{"formula": "(2×1) Si(100) with F on every dimer atom, one each", "case": "etch step (*Si)SiF3 + HF(g) → *SiH + SiF4(g) (HF breaking the last Si-Si back bond; once the site has reacted with 2 F2), 1.18 nm² cell", "xc": "transition-state theory on r2SCAN+rVV10", "remark": "this method missed its lab check on barriers", "log10 of the rate of crossing the barrier in s⁻¹ (from the gas at 1 Torr, per free site, 25 °C)": -17.0, "log10 of the rate of crossing the barrier in s⁻¹ (from the gas at 1 Torr, per free site, 250 °C)": -8.7, "log10 of the rate of crossing the barrier in s⁻¹ (from the gas at 1 Torr, per free site, 600 °C)": -4.2, "log10 of the rate constant of crossing the barrier in s⁻¹ (from the adsorbed state, 25 °C)": -11.8, "log10 of the rate constant of crossing the barrier in s⁻¹ (from the adsorbed state, 250 °C)": -1.6, "log10 of the rate constant of crossing the barrier in s⁻¹ (from the adsorbed state, 600 °C)": 3.8}
{"formula": "gas-phase dissociative electron attachment e⁻ + AlH2(OEt) → AlH(OEt) + H⁻", "xc": "PBE0-D3(BJ)//ωB97X-D3(BJ)", "remark": "not checked against measurements", "thermochemical threshold energy at 0 K [eV]": 2.79}
{"formula": "2H-Se₂W", "sg": "No. 194", "case": "B interstitial", "xc": "DD-RSH-CAM", "remark": "a lower state may be missing; a charge may not be stable; this method missed its lab check on levels", "zero phonon line (hole capture at charge -1) [eV]": 0.80, "relaxation energy (hole capture at charge -1) [eV]": 0.27, "mean phonon energy (hole capture at charge -1) [meV]": 55, "classical barrier to nonradiative capture (hole capture at charge -1) [eV]": 0.25, "emission peak if radiative (hole capture at charge -1) [eV]": 0.53, "emission width at 300 K (hole capture at charge -1) [eV]": 0.33}
{"formula": "phosphosilicate glass with one P to eight Si (modelled as Si32P4O74)", "case": "one Xe atom", "xc": "r2SCAN+rVV10", "remark": "not checked against measurements; the glass is a bond-switching model; in some cells counted from a lower form of the glass", "solution energy at the lowest site (from the free gas, negative if bound, median over 5 cells) [eV]": -0.19, "solution energy at the lowest site with zero-point energy (from the free gas, negative if bound, median over 5 cells) [eV]": -0.18}
{"formula": "InGaZnO₄ (amorphous)", "case": "Ga atom (neighbours O at 1.86, 1.92, 1.94 and 1.96 Å; H at 1.65 Å; nearest metal Zn at 2.81 Å; 1.65 Å from the defect) at interstitial H (charge -1; as H on metal; nearest metals Ga at 1.7 Å, Zn at 1.7 Å, Zn at 2.8 Å, Ga at 3.1 Å and Zn at 3.2 Å)", "xc": "DFT (r2SCAN)", "remark": "such values missed their lab check; a learned potential made the glass; usually not the lowest form at this charge", "quadrupole coupling C_Q of ⁷¹Ga [MHz]": 6.5, "field-gradient asymmetry η": 0.43}
{"formula": "gaseous SiCl2(OMe)", "case": "name: dichloro(methoxo)silicon", "xc": "ωB97X-D3(BJ)", "highest Hirshfeld spin population on one Cl atom": 0.12, "Hirshfeld spin population on the methoxo ligand": 0.10}
{"formula": "F-terminated wurtzite ZnO(10-10) with 11.9 F/nm²", "case": "ligand transfer F* + GaCl3 → Cl* + GaFCl2, which hands Cl to a top Zn atom (originally bonded to 4 F and 1 O), 1.34 nm² cell", "xc": "RPBE//r2SCAN+rVV10", "remark": "not checked against measurements; a surface atom is also pulled from its site; other bonds change too; the product has a lower form; the surface is metastable, as it has a lower form", "reaction energy (from the separated reactants to the separated products) [eV]": 1.46, "desorption energy of the gaseous product [eV]": 1.23}
{"formula": "gas-phase reaction NH2Br → NH2 + Br", "xc": "PBE0-D3(BJ)", "remark": "not checked against measurements", "bond dissociation enthalpy at 298 K [kJ/mol]": 211.2, "reaction entropy at 298 K and 1 bar [J/(mol K)]": 118}
{"formula": "otherwise H-passivated Si(001)-2×1 surface", "case": "reaction Ge2H6(g) → GeH3* + GeH3* (dissociative adsorption; GeH3 goes to the Si atom and GeH3 to the Sb atom) at the two atoms of one dimer (bare Si and bare Sb), 2.36 nm² cell", "xc": "r2SCAN+rVV10", "remark": "this method missed its lab check on barriers; a lower path may exist; other bonds change too; the surface rearranged as it relaxed", "activation barrier (from the start of the path) [eV]": 0.54, "transition-state energy (relative to the separated reactants) [eV]": 0.21, "reverse barrier [eV]": 0.66, "overall barrier (largest rise from any state to a later one) [eV]": 0.54}
{"formula": "4H-CSi", "case": "O at the C position complexed with a vacant Si site, 4H polytype, charge +1, spin 3/2, on the hexagonal site of C and the quasi-cubic site of Si, about Cs symmetry, nucleus: C with 4 Si at 1.88 to 1.90 Å, 2.9 Å from the atom with the most spin, mean of 3 alike", "xc": "r2SCAN on HSE06 geometries", "remark": "a state with opposed spins is lower; not HSE06's ground state; in a test radical the isotropic part was over 25% off the all-electron value", "isotropic ¹³C hyperfine coupling a [MHz]": 8.06, "axial ¹³C hyperfine coupling b (A∥ = a + 2b) [MHz]": 1.85}
{"formula": "amorphous SiO₂ with 4.1 OH per 100 Å² of surface", "case": "tricarbonyl(trimethylenemethane)ruthenium adsorbed on a full inhibitor layer of acetic acid (bound by AcOH + OH* → C2H3O2* + H2O; 3.4 per nm²), less one molecule per cell,, 1.45 nm² cell, gas at 10 Pa", "xc": "transition-state theory on optB88-vdW//r2SCAN+rVV10", "remark": "not checked against measurements; one patch of a glass that a learned potential made; the slab has a lower form; with estimated vibrations", "log10 of the equilibrium fractional coverage by the intact molecule, ignoring reactions (250 °C)": -6.8}
{"formula": "hydroxylated monoclinic ZrO2(-111), with 4.5 bridging OH per nm²", "case": "reaction O-H* + Mo(NtBu)2(NMe2)2 → O-Mo(NtBu)2(NMe2)* + HNMe2 (Mo(NtBu)2(NMe2)2 = bis(tert-butylimido)bis(dimethylamido)molybdenum), 1.33 nm² cell", "xc": "HSE06-D3(BJ)//r2SCAN+rVV10", "remark": "r2SCAN+rVV10 missed its lab check on barriers; a lower path may exist", "transition-state energy (relative to the separated reactants) [eV]": -1.62}
{"formula": "In₂O₃ (amorphous)", "case": "O atom (neighbours In at 2.03 Å (which has 5 O), In at 2.19 Å (6 O), In at 2.21 Å (6 O), In at 2.22 Å (5 O); 2.58 Å from the defect) at an O vacancy (charge +2; the missing O was bonded to 4 In; nearest metals In at 1.9 Å, In at 2.3 Å, In at 2.6 Å, In at 2.8 Å and In at 3.0 Å)", "xc": "r2SCAN with a full core hole", "remark": "such values missed their lab check; a learned potential made the glass", "shift of the onset of the O K-edge absorption (relative to the same atom without the defect) [eV]": -0.15, "shift of the centroid of the O K-edge absorption (relative to the same atom without the defect) [eV]": -0.34}
{"formula": "electron-induced heterolysis SbO(OH) → SbO⁺ + OH⁻ in the gas phase", "xc": "B2GP-PLYP-D3(BJ)//ωB97X-D3(BJ)", "remark": "not checked against measurements", "thermochemical threshold energy at 0 K [eV]": 9.85}
{"formula": "bare anatase TiO2(101)", "case": "C atom (in C5HF6O2; bonded to H and 2 C) of reacted hexafluoroacetylacetone (enol) (split into C5HF6O2 (on Ti) and H (on O)), coverage 0.86 per nm²", "xc": "r2SCAN ΔSCF on r2SCAN+rVV10 geometries", "remark": "its lab check passed, but had no case like this; other products may be lower", "core-level C 1s binding energy (from the vacuum level of the adsorbate-free surface, calibrated to one measured line) [eV]": 290.26}
{"formula": "RhCl(CO)₂* → Rh(CO)₂* + Cl* step on the Si-terminated RhSi(011) slab (MnP prototype, axes b < a < c)", "xc": "optB88-vdW//rev-vdW-DF2", "remark": "this method puts whole depositions too far uphill", "reaction energy (each species adsorbed separately) [eV]": -0.70}
{"formula": "amorphous InGaO_x (In/Ga = 1/5)", "case": "Ga atom (bonded to 4 O; 3.99 Å from the defect) at interstitial H (charge -1; as a hydroxyl; nearest metals Ga at 2.6 Å, Ga at 2.6 Å, In at 2.8 Å, Ga at 3.1 Å and Ga at 3.1 Å)", "xc": "DFT (r2SCAN)", "remark": "not checked against measurements; a learned potential made the glass; metals trap two of the electrons, and in HSE06 such forms are almost never as stable as charge +1; without the cell's charged background, about 0.2 eV higher per unit of positive charge; with the core hole its sign may differ", "initial-state Ga 1s binding-energy shift (relative to its element's mean in the defect-free film) [eV]": 0.00, "initial-state Ga 1s binding-energy shift (relative to the same atom without the defect) [eV]": -0.12}
{"formula": "aqueous reaction with reactants H₂O and SiCl(OSiH₃)₃ and products HCl and Si(OH)(OSiH₃)₃", "case": "undissociated molecules at 1 mol/L in pure water, no explicit solvent", "xc": "PBE0-D3(BJ)/SMD//B3LYP-D4", "remark": "checked against only a few measurements", "Gibbs energy of reaction at 25 °C [kJ/mol]": -4.8}
{"formula": "pristine MgO(100)", "case": "F atom (bonded to 4 Mg of the surface) of reacted F2 (split into 2 × F (on Mg)), coverage 0.71 per nm²", "xc": "r2SCAN+rVV10", "remark": "other products may be lower", "shortest bond length F-Mg (to the surface) [Å]": 1.98, "longest bond length F-Mg (to the surface) [Å]": 2.26, "height above the adsorbate-free surface's top heavy atom [Å]": -0.2}
{"formula": "AlNi", "sg": "No. 221", "case": "step (edge ∥ [011]) on the (100) surface (Al termination), unreconstructed, one layer high, from the vicinal (2 -1 1) surface with terraces 4.0 Å wide, lowest-energy edge termination in PBEsol at midway chemical potentials, whose least coordinated atom is Al with 6 neighbours, stoichiometric", "xc": "RPBE on rescaled PBEsol geometries", "remark": "the same calculation in r2SCAN+rVV10 missed its lab check", "step formation energy per period [meV]": 391, "step formation energy per length [meV/Å]": 94.9}
{"formula": "CaZrO₃ perovskite", "case": "stress-free, space group Pnma, pseudocubic axes a ≤ b ≤ c", "xc": "r2SCAN+rVV10", "remark": "not checked against measurements", "mean bond angle at the anions that join octahedra [degrees]": 144.9, "largest deviation of a cell angle from 90° [degrees]": 2.0}
{"formula": "clean W(110)", "case": "ordered monolayer of the alcohol C18H38O (R-OH → RO* + ½ H2, R = octadecyl), 4.04 molecules per nm², 2 per cell", "xc": "rev-vdW-DF2", "remark": "this kind of calculation missed its lab check; such tilts were far too large", "mean tilt of the tails from the surface normal [degrees]": 45.5}
{"formula": "gaseous La(iPrCp)", "case": "name: (isopropylcyclopentadienyl)lanthanum", "xc": "ωB97M-V//ωB97X-D3(BJ)", "remark": "a ground state's spin is unsure; spin-contaminated; not a one-electron transition, so may not be a spectrum's first strong band", "La 6s share of the orbital emptied by vertical ionization [%]": 67, "La 5d share of the orbital emptied by vertical ionization [%]": 26, "share of the orbital emptied by vertical ionization that lies outside the free atoms' occupied shells [%]": 5, "root-mean-square radius of the orbital emptied by vertical ionization [Å]": 2.4}
{"formula": "free pair of neutral lithium and chlorine atoms", "case": "lowest electronic state found, spin-unrestricted", "xc": "scalar-relativistic r2SCAN", "expectation value of S² (0.6 Å apart)": 0.00, "expectation value of S² (0.7 Å apart)": 0.00, "expectation value of S² (0.8 Å apart)": 0.00, "expectation value of S² (0.9 Å apart)": 0.00, "expectation value of S² (1 Å apart)": 0.00, "expectation value of S² (1.1 Å apart)": 0.00}
{"formula": "cation-codoped polar orthorhombic ZrO₂ containing Sc (3.12% of cation sites) and Nb (3.12% of cation sites)", "case": "stress-free, one quasi-random Zr30ScNbO64 cell, uniform polarization reversal through the tetragonal structure", "xc": "r2SCAN+rVV10", "remark": "this method missed its lab check; real films switch at far lower fields", "intrinsic coercive field from the path's steepest slope (forward) [MV/cm]": 10.5, "intrinsic coercive field from the path's steepest slope (backward) [MV/cm]": 10.7}
{"formula": "bare Co(0001)", "case": "reaction Ru(tmm)(CO)3 → Ru(tmm)(CO)2* + CO* (Ru(tmm)(CO)3 = tricarbonyl(trimethylenemethane)ruthenium) at a full inhibitor layer of aniline (bound by aniline → C6H6N* + ½ H2; 2.0 per nm²), 1.47 nm² cell, gas at 10 Pa", "xc": "transition-state theory on optB88-vdW//r2SCAN+rVV10", "remark": "not checked against measurements; from a constrained structure, not a true saddle; the inhibitors move aside, over an unknown barrier; the top may be a constrained point on the way into the layer; with estimated vibrations", "log10 of the rate constant of the reaction from the adsorbed state in s⁻¹ (250 °C)": 5.9}
{"formula": "free pair of neutral nickel and tantalum atoms", "case": "lowest electronic state found, spin-unrestricted", "xc": "scalar-relativistic r2SCAN", "net number of unpaired spins (0.35 Å apart)": 3, "net number of unpaired spins (0.4 Å apart)": 3, "net number of unpaired spins (0.45 Å apart)": 3, "net number of unpaired spins (0.5 Å apart)": 3, "net number of unpaired spins (0.6 Å apart)": 5, "net number of unpaired spins (0.7 Å apart)": 5}
{"formula": "EtSH adsorbed on a free monolayer of MoS2, with one top S in 16 missing", "case": "coverage 0.72 per nm², intact", "xc": "HSE06-D3//r2SCAN+rVV10", "remark": "not checked against measurements", "adsorption energy (negative if bound) [eV]": -1.05}
{"formula": "Be interstitial in a-Ti₄₂C₁₇N₄₁", "case": "relaxed from the largest voids, mean over sites", "xc": "DFT (r2SCAN)", "remark": "this method missed its lab check; a learned potential made the glass; other atoms move most in some hops; some hops end in hardly any well; some hops don't start from their lowest state; single hops understate the barrier to diffusion", "barrier of the easiest single hop [eV]": 0.64, "solution energy at the easiest hop's saddle (against bulk Be) [eV]": 0.08}
{"formula": "monoclinic HfO₂", "sg": "No. 14", "case": "H interstitial complexed with a N interstitial, charge +1, spin 1/2, about C1 symmetry, nucleus: O with 1 N at 1.35 Å and 3 Hf at 2.17 to 2.33 Å, 1.35 Å from the atom with the most spin", "xc": "r2SCAN on HSE06 geometries", "remark": "this charge is never the stable one", "quadrupole coupling eQVzz/h of ¹⁷O [MHz]": -11.1, "net spin on the atom (in its Voronoi cell) [electrons]": 0.169}
{"formula": "bare TiN(100)", "case": "inhibitor layer of acetylacetone (enol) (bound by Hacac → C5H7O2* + ½ H2), 1.78 nm² cell", "xc": "rev-vdW-DF2//r2SCAN+rVV10", "remark": "r2SCAN+rVV10 missed its lab check on layers' densities and losses; its electronic state is in doubt", "saturation coverage (until sites run out or further molecules gain over 1.5 eV less than the first) [molecules per nm²]": 3.4}
{"formula": "solid Zr(C8H11)2Cl2 (C8H11 has SMILES Cc1c[c-](C)cc1C)", "case": "molecular crystal, space group C2/c, 2 formula units per primitive cell", "xc": "PBE0-D4//rev-vdW-DF2", "remark": "the same calculation in rev-vdW-DF2 missed its lab check on differences between like compounds", "static sublimation energy (no vibrations) [kJ/mol]": 115.9, "sublimation enthalpy at 298 K (estimated as the static energy minus 2RT) [kJ/mol]": 111.0, "D4 dispersion part of the static sublimation energy [kJ/mol]": 118.2}